Computed values

| Formula | Space group | Theory | Result |
|---|---|---|---|
| Cs2GeMgTe4 | I-42m | PET-OMAD-S (machine-learned potential) | lowest optical phonon at the zone centre (negative if imaginary) 39.95 cm⁻¹ |
| Li2SSe2Si | Imm2 | PET-OMat-S (machine-learned potential) | lowest optical phonon at the zone centre (negative if imaginary) 51.46 cm⁻¹ |
| CHfN2Ti2 | Imm2 | PBEsol | lowest optical phonon at the zone centre (negative if imaginary) 191.2 cm⁻¹; electron-phonon coupling constant λ 0.529; electrons' mean free path at 300 K 5.640 nm |
| AsBi3In4 | P-43m | r²SCAN | lowest optical phonon at the zone centre (negative if imaginary) 27.83 cm⁻¹ |